Task: estimate the the study of a defect (r2SCAN+rVV10, against HSE06's band edges) result for an interstitial H atom in K$_2$Ag$_2$ZrTe$_4$ (C222).
Answer: defect's formation energy in mid-gap, under the growth that favours it 1.65 eV and formation energy of interstitial H⁺ at the valence-band top 1.27 eV

Task: estimate the r2SCAN hyperfine tensors in a cluster-correlation expansion result for a complex of NV⁻ and a cap-position Ge impurity in diamond at a ¹³C concentration of 3.55%.
Answer: Ramsey time T2* 0.326 µs and Hahn-echo time T2 0.286 ms

Task: estimate the r²SCAN result for Na$_5$InO$_4$ (Pmmn).
Answer: density 3.21 g/cm³, energy above competing phases 6 meV/atom and cohesive energy 3.48 eV/atom

Task: estimate the r2SCAN result for a crystal of SnS with thallium doping of 10^18.5 per cm³, thermally annealed at 250 °C following 300 °C growth at anion share 1 under hydrogen at 10^−2 bar (remark: hydrogen from H2 or its compound with the anion, whichever gives it the lower chemical potential).
Answer: log10 of the holes per cm³ 19.45, log10 of the solubility per cm³ 19.92 and supersaturation -0.238 eV